Simulation summary

## CeRuGe5 in I4/mcm
r2SCAN results
formation enthalpy: -0.40 eV atom⁻¹

## CdCuP in F-43m
r2SCAN results
formation enthalpy: 0.05 eV atom⁻¹

## Sc2TiRh5B2 in P4/mbm
r2SCAN results
formation enthalpy: -0.94 eV atom⁻¹

## AgZn3GaS5 in P1
r²SCAN+rVV10 results
formation enthalpy: -0.82 eV atom⁻¹

## MnFe2B4 in Immm
r2SCAN results
formation enthalpy: -0.27 eV atom⁻¹

## RaI2 (radium iodide) in Fm-3m
r2SCAN results
formation enthalpy: -2.05 eV atom⁻¹

## Sr3Fe3TaSi2O14 in P321
r²SCAN+U results
formation enthalpy: -2.83 eV atom⁻¹

## NaO6SbTe in Imma
r2SCAN results
formation enthalpy: -1.43 eV atom⁻¹

## SrMgP2O7 (strontium magnesium pyrophosphate) in P2_1/c
r2SCAN results
formation enthalpy: -2.90 eV atom⁻¹

## Co2MgSc3 in P4/mmm
r2SCAN results
formation enthalpy: -0.26 eV atom⁻¹

## Nb3Te2 in I4/mmm
r²SCAN+rVV10 results
formation enthalpy: -0.42 eV atom⁻¹

## wurtzite aluminum nitride
r²SCAN+rVV10 results
formation enthalpy: -1.69 eV atom⁻¹
observed: formation enthalpy -76.1 kcal/mol (298 K, dissociation pressure)

## C2NbZr in R-3m
r2SCAN results
formation enthalpy: -0.84 eV atom⁻¹

## Fe5Ni2 in C2/m
PBEsol results
formation enthalpy: 0.08 eV atom⁻¹

## Y3CoAl3 in C2/m
r2SCAN results
formation enthalpy: -0.40 eV atom⁻¹

## Co4Ge3In in R3
r2SCAN results
formation enthalpy: 0.06 eV atom⁻¹

## cubic FeSbV
r2SCAN results
formation enthalpy: -0.12 eV atom⁻¹

## OSc2Se2 in Pnma
r2SCAN results
formation enthalpy: -2.54 eV atom⁻¹

## Mg3N2 (magnesium nitride) in Pn-3m
r2SCAN results
formation enthalpy: -0.49 eV atom⁻¹
observed: Mg3N2 (Ia-3): formation enthalpy -461.2 kJ/mol (298 K)

## Ga4ScTi2 in I4/mmm
r2SCAN results
formation enthalpy: -0.58 eV atom⁻¹

## BaPbMnS4 in Fdd2
r²SCAN+rVV10 results
formation enthalpy: -1.11 eV atom⁻¹

## TlAgHgSe3 in Cm
r²SCAN+rVV10 results
formation enthalpy: -0.21 eV atom⁻¹

## GeSSe in I2_12_12_1
r2SCAN results
formation enthalpy: -0.35 eV atom⁻¹

## Na6TeO6 in P21/c
r2SCAN results
formation enthalpy: -1.64 eV atom⁻¹